Simulation summary

## BaIr₂Be₂ [I4/mmm]
DFT-PBEsol results
volume: 18.5 Å³ per atom